First-principles data

ordered Ga$_{0.125}$Al$_{0.875}$N (Cm, #8), W$_{i}$ center, alloy with an ordered atomic arrangement / DFT-HSE06 (remark: a lower state may be missing; spin-orbit coupling matters here, and is left out; less sure for a partly filled d or f shell; a charge may not be stable; the host's gap may be too narrow; this method missed its lab check) / E(2-/0) - E$_{VBM}$: 5.09 eV / E$_{CBM}$ - E(2-/0): 0.14 eV
Os$_3$Sn$_7$ (Im$\bar{3}$m, #229), cell and coordinates from the r²SCAN meta-GGA / r2SCAN + spin-orbit coupling / mean Fermi velocity v$_F$: 2.26 ×10⁵ m/s
H interstitial in amorphous In-Ga-Zn-O (In:Ga:Zn = 3:1:2), number of atoms: 168, sample index: 4 / HSE06 (relaxed in HSE06) (remark: a learned potential made the glass; not checked against measurements; the RPA puts such levels lower in energy) / (+1/-1) CTL below the CBM (minimum-energy site for each charge, hydridic H only at -1): -1.10 eV / CTL (+1/-1) depth from the CBM, most stable site at each charge: -0.70 eV
monoclinic HfO$_2$ (P2$_1$/c, #14), As$_{O}$ center, S = 1/2 center of charge +2 and roughly C1 symmetry, on the O site coordinated by 3 Hf at 2.08 Å on average / r2SCAN on HSE06 geometries (remark: this charge is never the stable one) / total spin-up minus spin-down population of the As atoms: 0.50 electrons / total spin-up minus spin-down population of the Hf atoms: 0.16 electrons / total spin-up minus spin-down population of the O atoms: 0.34 electrons
gaseous TaF3⁻, doublet, anion of: tantalum trifluoride / ωB97X-D3(BJ) / distance from the Ta centre to the nearest ligand F atom: 1.911 angstrom / longest center-to-ligand Ta–F distance: 1.941 angstrom / θ$_{min}$(F–Ta–F): 104 ° / widest F–Ta–F angle: 152 °
gaseous Si(OH)3(OEt), name: ethoxytrihydroxysilane / B2GP-PLYP-D3(BJ)//ωB97X-D3(BJ) (remark: not checked against measurements) / vertical IP: 10.78 eV / ionization energy (adiabatic): 9.76 eV
non-crystalline InGaZnO$_4$, O atom (bonded to 1 In, 2 Ga and 1 Zn; 3.38 Å from the defect) at an O vacancy holding one H (charge -1; as H on metal; the missing O was bonded to 2 Ga and 1 Zn; nearest metals In at 2.0 Å, In at 2.1 Å, In at 2.4 Å, Ga at 2.8 Å and Ga at 3.5 Å) / LAK on r2SCAN geometries (remark: such values missed their lab check; a learned potential made the glass; it may ionize in a larger cell; metals trap two of the electrons, and in HSE06 such forms are almost never as stable as charge +1) / NQCC C_Q for ¹⁷O: -1.95 MHz
zinc blende Ge$_{0.5}$Si$_{0.5}$, Br$_{Ge}$ center / DFT-HSE06 / closest bromine–silicon distance, charge state -1: 2.40 angstrom / off-centre displacement of the Br atom at charge -1: 1.29 angstrom
gas-phase ion-pair formation e⁻ + disilazane → SiH3NH⁺ (rearranged) + SiH3⁻ + e⁻ / ωB97M-V//ωB97X-D3(BJ) (remark: not checked against measurements) / thermochemical onset at 0 K: 8.98 eV
RhAl (Pm$\bar{3}$m, #221), 1/2[1$\bar{1}$1](110) slip, 2% biaxial compressive strain in the plane / RPBE on r2SCAN geometries (remark: not checked against measurements) / generalized stacking fault energy (GSFE) at the end of the slip path, relaxed only normal to the fault plane: 1016 mJ/m²
F in place of one Mo atom 5.2 Å below the Mo(111) surface, F relaxes off the site / rev-vdW-DF2 / signed vertical distance of F above the clean slab's top atoms: -4.66 angstrom / off-centre displacement of the fluorine atom: 1.06 angstrom / nearest-neighbor F–Mo distance: 2.20 angstrom / net Bader charge of F: -0.78 e / Δr$_{max}$ (host atoms): 0.09 angstrom
ZrO$_2$ in the tetragonal P42/nmc phase with 6.25% germanium substitution on the cation sublattice, epitaxially strained to the (111) plane of the polar phase at +3% biaxial strain, in its own lowest-energy orientation, single Zr$_{30}$Ge$_2$O$_{64}$ SQS / DFT-r2SCAN (remark: not checked against measurements; the tetragonal cell is distorted, and is tetragonal only on average) / mean optical dielectric constant: 4.93